| formula | space group | method | result |
|---|---|---|---|
| TlBa2NpF8 | I-4m2 | DFT (r2SCAN) | nearest neighbours (Np–F) 2.44 Å; nearest neighbours (Ba–F) 2.68 Å; nearest neighbours (Tl–F) 2.80 Å |
| monoclinic barium dichromate | C2/c, monoclinic | DFT (r2SCAN) | nearest neighbours (Cr–O) 1.59 Å; nearest neighbours (Ba–O) 2.68 Å |
| monoclinic MgPdCu | Cm, monoclinic | DFT (r2SCAN) | nearest neighbours (Cu–Cu) 2.58 Å; nearest neighbours (Mg–Cu) 2.62 Å; nearest neighbours (Pd–Cu) 2.62 Å |
| orthorhombic BaNi5Si3 | Cmcm, orthorhombic | DFT (r2SCAN) | nearest neighbours (Ni–Si) 2.24 Å; nearest neighbours (Ba–Si) 3.24 Å |
| monoclinic C5H5AlBr3N | P21/c, monoclinic | r²SCAN+rVV10 | nearest neighbours (H–C) 1.08 Å; nearest neighbours (N–C) 1.35 Å; nearest neighbours (N–Al) 1.93 Å; nearest neighbours (Al–Br) 2.28 Å |
| KSrPTe4 | P21/m | r²SCAN+rVV10 | nearest neighbours (P–Te) 2.45 Å; nearest neighbours (Sr–Te) 3.33 Å; nearest neighbours (K–Te) 3.56 Å |
| hexagonal Sr3InN3 | P63/m, hexagonal | DFT (r2SCAN) | nearest neighbours (In–N) 2.12 Å; nearest neighbours (Sr–N) 2.61 Å |
| orthorhombic Sc2Co2Ge | Immm, orthorhombic | DFT (r2SCAN) | nearest neighbours (Co–Co) 2.22 Å; nearest neighbours (Co–Ge) 2.44 Å; nearest neighbours (Sc–Co) 2.72 Å |
| ScZr2Al3 | Imma | DFT (r2SCAN) | nearest neighbours (Zr–Al) 2.97 Å; nearest neighbours (Sc–Al) 3.00 Å |
| K2MgHgF6 | Fm-3m | DFT (r2SCAN) | nearest neighbours (Mg–F) 1.97 Å; nearest neighbours (Hg–F) 2.27 Å; nearest neighbours (K–F) 3.00 Å |
| monoclinic VPd2Pt | P21/m, monoclinic | DFT (r2SCAN) | nearest neighbours (V–Pt) 2.50 Å; nearest neighbours (V–Pd) 2.60 Å; nearest neighbours (Pd–Pd) 2.67 Å |
| tetragonal Na2HI | P4/nmm, tetragonal | DFT (r2SCAN) | nearest neighbours (Na–H) 2.29 Å; nearest neighbours (Na–I) 3.20 Å |
| ZnSeF | C2 | DFT (r2SCAN) | nearest neighbours (Zn–F) 1.92 Å; nearest neighbours (Se–Se) 2.40 Å |
| tetragonal K2TlVSe4 | I-42m, tetragonal | r²SCAN+rVV10 | nearest neighbours (V–Se) 2.29 Å; nearest neighbours (Tl–Se) 3.06 Å; nearest neighbours (K–Se) 3.24 Å |
| tetragonal La5Ge2As | I4/mcm, tetragonal | DFT (r2SCAN) | nearest neighbours (Ge–Ge) 2.96 Å; nearest neighbours (La–Ge) 3.10 Å; nearest neighbours (La–As) 3.34 Å |
| monoclinic nickel(II) tungstate | P21/c, monoclinic | r²SCAN+U | nearest neighbours (W–O) 1.85 Å; nearest neighbours (Ni–O) 2.03 Å |
| orthorhombic UVB4 | Pbam, orthorhombic | DFT (r2SCAN) | nearest neighbours (B–B) 1.73 Å; nearest neighbours (V–B) 2.32 Å; nearest neighbours (U–B) 2.63 Å |
| cubic ScMgCo4 | F-43m, cubic | DFT (r2SCAN) | nearest neighbours (Co–Co) 2.42 Å; nearest neighbours (Mg–Co) 2.84 Å; nearest neighbours (Sc–Co) 2.84 Å |
| monoclinic La4Ni2In5 | P2/m, monoclinic | DFT (r2SCAN) | nearest neighbours (Ni–Ni) 2.70 Å; nearest neighbours (La–Ni) 2.93 Å; nearest neighbours (In–In) 2.99 Å; nearest neighbours (Ni–In) 2.99 Å |
| orthorhombic PdPt5Sb2 | Pbam, orthorhombic | DFT (r2SCAN) | nearest neighbours (Pt–Sb) 2.63 Å; nearest neighbours (Pd–Pt) 2.71 Å |
| cubic antiperovskite Sr3SiO | Pm-3m | r²SCAN+rVV10 | nearest neighbours (Sr–O) 2.51 Å; nearest neighbours (Sr–Si) 3.55 Å |
| KCuMnCl6 | C2 | r²SCAN+U+rVV10 | nearest neighbours (Cu–Cl) 2.25 Å; nearest neighbours (Mn–Cl) 2.27 Å; nearest neighbours (K–Cl) 3.04 Å |
| orthorhombic La4GeN2 | Cmcm, orthorhombic | DFT (r2SCAN) | nearest neighbours (La–N) 2.38 Å; nearest neighbours (La–Ge) 2.98 Å |
| Rb6AuI2Cl3 | C2/m | r²SCAN+rVV10 | nearest neighbours (Rb–Cl) 3.28 Å; nearest neighbours (Rb–Au) 3.49 Å; nearest neighbours (Rb–I) 3.56 Å |